Simulation summary

crystal, space group, system, theory, remark, result
BaSrBiCl, "Cm, monoclinic", -, r²SCAN, -, average volume per atom 38 Å³ per atom
Ti2Mo, "I4/mmm, tetragonal", "(001) face, 18.9-Å-thick slab", LDA, -, calculated bandgap energy 0.0 eV
Ba2AuSb, P4/mmm, "neutral Sb interstitial, 32-atom cell, from the pure elements", HSE, doubtful: it includes the strain energy of another functional's geometry, energy of formation 1.2 eV
α-rubidium azide, -, -, PET-OMat-S (machine-learned potential), -, G_Hill 10.12 GPa; Young's modulus (Voigt–Reuss–Hill average) 25.66 GPa; second-order elastic constant C11 34.47 GPa; second-order elastic constant C12 12.83 GPa; second-order elastic constant C13 9.53 GPa; second-order elastic constant C33 33.26 GPa
Mg2HgS3, Fdd2, -, HSE12, -, calculated bandgap energy 3.1 eV
Nb8As3P5, "Amm2, orthorhombic", "Si_P defect (site 4 of 4), on 1 of 10 sublattice sites", SevenNet-l3i5 (machine-learned potential), -, substitution energy 1.5 eV
ZrTa2C3, "C2/c, monoclinic", "Ta_Zr^0 defect, 36 atoms per supercell, pure elements as reference", GGA-PBEsol, -, energy of formation 0.7 eV
aluminum tetraoxycarbide, "Cmc2_1, orthorhombic", "P_Al defect (site 1 of 3), with 6.25% phosphorus", HSEsol, -, calculated largest eigenvalue gap in the neighborhood of the Fermi level 2.550 eV; calculated ε(lowest unoccupied) − ε(highest occupied) 2.550 eV
Pd2Sn, "P-62m, hexagonal", -, r2SCAN+SOC, doubtful, density of states N(E) averaged over approximately EF ± 0.2 eV 0.278 states/eV per atom
BaCaAsF, "P4/nmm, tetragonal", -, GGA-PBEsol, -, formation enthalpy -2.1 eV atom⁻¹
CdZnO2, "P-4m2, tetragonal", "V_O^0 defect (next to 4 Cd), 32 atoms per supercell, pure elements as reference", r²SCAN, -, energy of formation 2.5 eV
YGa2Sb, "P4/mmm, tetragonal", "V_Y^0 defect, 32 atoms per supercell, pure elements as reference", r2SCAN+D3(BJ)+SOC, doubtful: it includes the strain energy of another functional's geometry, energy of formation 2.9 eV
ZrPd2Si2, "Cmc2_1, orthorhombic", -, PET-OMAD-S (machine-learned potential), without LO-TO splitting, maximum zone-center phonon frequency (no LO-TO splitting) 473 cm-1
NaLiNb2Se4, "P-3m1, trigonal", -, PET-MAD-S 1.6 (machine-learned potential), -, bulk elastic modulus 68 GPa
RhPtPd6, "P4/mmm, tetragonal", "Co_Pd defect (next to 8 Pd, 2 Pt and 2 Rh), on 1 of 24 sublattice sites", r²SCAN, -, density of states N(E) averaged over approximately EF ± 0.4 eV 1.215 states/eV per atom; spin polarisation in the vicinity of the Fermi level -27.80 %; maximum local spin moment 2.428 Bohr magnetons
Sr3Zn3Ga, "P-1, triclinic", -, HSE, -, density of states N(E) averaged over approximately EF ± 0.4 eV 0.552 states/eV per atom
HfZrMoRh, "P4mm, tetragonal", "Pd_Rh defect, on 1 of 8 sublattice sites", MACE-MPA-0 (machine-learned potential), -, substitution energy 0.2 eV
Zr2TiSnS8, P2/m, "As substituting for S (site 2 of 4), 1 in 16", r2SCAN+D3(BJ)-ATM+SOC, -, calculated ε(lowest unoccupied) − ε(highest occupied) 0.000 eV
MgCdHg3Te5, Imm2, -, PET-OMAD-S (machine-learned potential), -, formation enthalpy -0.3 eV atom⁻¹
MnCoGe, P63/mmc, "Rh substituting for Co, 1 in 12", GGA-PBEsol, -, a 4.041 Å; lattice parameter c 5.040 Å; ⟨d⟩ from the doped site to its 11 NNs 2.591 Å; per-atom volume change ΔV/V0 1.390 %
GaB4As5, "Imm2, orthorhombic", -, r²SCAN, -, average volume per atom 15 Å³ per atom
Rb2VCl4Br2, "I4/mmm, tetragonal", "(100) face, 10.6-Å-thick slab", r²SCAN, -, maximum local spin moment 1.011 Bohr magnetons
U2TlSe6, "Immm, orthorhombic", "(100) face, 5.9-Å-thick slab", GGA-PBEsol, doubtful, maximum local spin moment 2.195 Bohr magnetons
Ta3ReSe8, "Imm2, orthorhombic", "Re_Ta^0 defect (site 2 of 2), supercell of 24 atoms", r²SCAN, "doubtful: the average over energy may be far from the value at the Fermi level itself, and can even change the other way", density of states N(E) averaged over approximately EF ± 0.4 eV 0.146 states/eV per atom